Formula, Space group, Case, Functional, Remark, Length of the most stretched W–W bond at 36% tensile strain [Å]
W, "Im3̄m, cubic", "under uniaxial strain perpendicular to (100), in-plane lattice parameters fixed", r²SCAN, past the first instability in r2SCAN, 4.307